r2SCAN+U+rVV10 predicts that caesium tetrachloroferrate(III) [Pnma] has a shear modulus G of 4 GPa and an elastic modulus of 10 GPa.

r2SCAN gives Sc3ZnO [Pm-3m] a shear modulus G of 83 GPa and an elastic modulus of 199 GPa.

r2SCAN predicts that CuGeAsTe [R3m] has a shear modulus G of 22 GPa and an elastic modulus of 59 GPa.

r2SCAN gives ZrTi₄TaN₈ [Amm2] a shear modulus G of 172 GPa and an elastic modulus of 426 GPa.

r2SCAN+rVV10 predicts that Ti₃Al₂O [P4₁32] has a shear modulus G of 114 GPa and an elastic modulus of 276 GPa.

r2SCAN gives CaNi2Ge2 [I4/mmm] a shear modulus G of 45 GPa and an elastic modulus of 116 GPa.

r2SCAN predicts that HfCuGe₂ [P4/nmm] has a shear modulus G of 78 GPa and an elastic modulus of 195 GPa.

r2SCAN+rVV10 predicts that NbPdTe₂ [P2₁/c] has a shear modulus G of 18 GPa and an elastic modulus of 47 GPa.

r2SCAN gives MnGaAl [P4/nmm] a shear modulus G of 41 GPa and an elastic modulus of 107 GPa.

r2SCAN predicts that TaPt₂ [Immm] has a shear modulus G of 112 GPa and an elastic modulus of 297 GPa.

r2SCAN+rVV10 predicts that HgCdTe₂ [P4̄m2] has a shear modulus G of 13 GPa and an elastic modulus of 36 GPa.

r2SCAN predicts that Ba₂Sr₅Ca₅ [C2/m] has a shear modulus G of 6 GPa and an elastic modulus of 15 GPa.